Calculated properties

With SCAN+rVV10, we obtain for C8H9FN2O3 in P-1 (remark: doubtful: it includes the strain energy of another functional's geometry) a formation energy of -0.48 eV/atom.

With BLYP, we obtain for Cd4Sn2S3Se3 in Cm (remark: doubtful: it includes the strain energy of another functional's geometry) a formation energy of -0.49 eV/atom.

With HSE06, we obtain for Ir3Fe3Cu2 in Cmmm a formation energy of -0.09 eV/atom.

Calculations on SrHfSe3 in Cmcm with r2SCAN yield a formation energy of -1.81 eV/atom.